Computed values

compound & case & method & remark & bond dissociation energy (BDE) at 0 K [eV] \\
\hline
the gas-phase dissociation InH2(OMe) → InH2 + OCH3 & - & CCSD(T)//ωB97X-D3(BJ) & not checked against measurements & 3.42 \\
loss of OH from TiF$_{2}$(OH) to give TiF$_{2}$ in the gas phase & - & ωB97M-V//ωB97X-D3(BJ) & not checked against measurements & 5.13 \\
loss of OH from SiCl(OH)$_{3}$ to give SiCl(OH)$_{2}$ in the gas phase & - & ωB97M-V//ωB97X-D3(BJ) & not checked against measurements & 5.80 \\
gas-phase dissociation SnH3Me → SnH2Me + H & - & r²SCAN-D4//ωB97X-D3(BJ) & not checked against measurements & 3.12 \\
gas-phase bond fission of SiCl$_{2}$(NH$_{2}$)$_{2}$ yielding SiCl(NH$_{2}$)$_{2}$ + Cl & - & PBE0-D3(BJ)//ωB97X-D3(BJ) & not checked against measurements & 4.83 \\
gas-phase dissociation Mo(NtBu)2(OH) → Mo(NtBu)(OH) + NtBu & - & ωB97M-V//ωB97X-D3(BJ) & not checked against measurements & 4.35 \\
gas-phase dissociation Pt(CO)2(CNMe) → Pt(CO)(CNMe) + CO & CNMe: methyl isocyanide & r²SCAN-D4//ωB97X-D3(BJ) & not checked against measurements & 1.12 \\
the gas-phase dissociation Co(CO)(NO)(PH3) → Co(CO)(PH3) + NO & - & B2GP-PLYP-D3(BJ)//ωB97X-D3(BJ) & not checked against measurements; the double hybrid and the other functionals disagree; spin-contaminated & 0.77 \\
gas-phase dissociation MoCl5(SMe) → MoCl4(SMe) + Cl & - & PBE0-D3(BJ)//ωB97X-D3(BJ) & not checked against measurements & 1.19 \\
bond scission in a free In(NH$_{3}$) molecule yielding In and NH$_{3}$ & - & PBE0-D3(BJ)//ωB97X-D3(BJ) & not checked against measurements & 0.30 \\
gas-phase bond fission of PbOF yielding PbO + F & - & r²SCAN-D4//ωB97X-D3(BJ) & not checked against measurements & 2.98 \\
the gas-phase dissociation MoCl5 → MoCl4 + Cl & - & B2GP-PLYP-D3(BJ)//ωB97X-D3(BJ) & not checked against measurements & 2.01 \\
the gas-phase dissociation n-C3F7I → CF3CF2CFI + F & parent molecule: heptafluoro-1-iodopropane & r²SCAN-D4//ωB97X-D3(BJ) & not checked against measurements & 4.68 \\
the gas-phase dissociation CF3CH=CHF → CHFCHCF2 + F & parent molecule: (E)-1,3,3,3-tetrafluoropropene & CCSD(T)//ωB97X-D3(BJ) & not checked against measurements & 5.04 \\
gas-phase bond fission of SiF(SH) yielding Si(SH) + F & - & PBE0-D3(BJ)//ωB97X-D3(BJ) & not checked against measurements & 5.91 \\
the gas-phase dissociation RuCpCl(CO)2 → RuCpCl(CO) + CO & - & ωB97M-V//ωB97X-D3(BJ) & not checked against measurements & 1.45 \\
gas-phase bond fission of AlF(OH) yielding Al(OH) + F & - & r²SCAN-D4//ωB97X-D3(BJ) & not checked against measurements & 4.89 \\
the gas-phase dissociation Zr(OMe)4(NH3) → Zr(OMe)3(NH3) + OCH3 & - & r²SCAN-D4//ωB97X-D3(BJ) & not checked against measurements & 4.59 \\
gas-phase dissociation SiH3(NHtBu) → SiH2(NHtBu) + H & - & ωB97M-V//ωB97X-D3(BJ) & not checked against measurements & 3.85 \\
the gas-phase dissociation SiMe(OMe) → SiMe + OCH3 & - & r²SCAN-D4//ωB97X-D3(BJ) & not checked against measurements & 4.46 \\
the gas-phase dissociation GaCl2Br → GaCl2 + Br & - & r²SCAN-D4//ωB97X-D3(BJ) & not checked against measurements & 3.53 \\
loss of NiPr$_{2}$ from InCl$_{2}$(NiPr$_{2}$) to give InCl$_{2}$ in the gas phase & - & PBE0-D3(BJ)//ωB97X-D3(BJ) & not checked against measurements & 2.27 \\
gas-phase bond fission of CClI$_{3}$ yielding CClI$_{2}$ + I & - & B2GP-PLYP-D3(BJ)//ωB97X-D3(BJ) & not checked against measurements & 1.65 \\
the gas-phase dissociation RhCp(PMe3) → Rh(PMe3) + Cp & - & r²SCAN-D4//ωB97X-D3(BJ) & not checked against measurements; a ground state's spin is unsure & 3.06 \\
the gas-phase dissociation Si(GeH3)(OMe)3 → Si(OMe)3 + GeH3 & - & ωB97M-V//ωB97X-D3(BJ) & not checked against measurements & 3.33 \\
gas-phase dissociation Pt(MeCp)Me2 → PtMe2 + MeCp & - & r²SCAN-D4//ωB97X-D3(BJ) & not checked against measurements & 2.23 \\
gas-phase bond fission of SrF$_{2}$ yielding SrF + F & - & B2GP-PLYP-D3(BJ)//ωB97X-D3(BJ) & not checked against measurements & 5.83 \\
gas-phase dissociation Fe(dmbd) → Fe + dmbd & dmbd: 2,3-dimethylbutadiene & PBE0-D3(BJ)//ωB97X-D3(BJ) & not checked against measurements & 1.10 \\
gas-phase dissociation AlMe2I → AlMeI + CH3 & - & CCSD(T)//ωB97X-D3(BJ) & not checked against measurements & 3.49 \\
the gas-phase dissociation SbHCl2 → SbHCl + Cl & - & ωB97M-V//ωB97X-D3(BJ) & not checked against measurements & 3.27 \\
loss of CO from IrBr(CO)$_{3}$ to give IrBr(CO)$_{2}$ in the gas phase & - & ωB97M-V//ωB97X-D3(BJ) & not checked against measurements & 1.52 \\
gas-phase dissociation SeCl(OiPr) → Se(OiPr) + Cl & - & ωB97M-V//ωB97X-D3(BJ) & not checked against measurements & 2.62 \\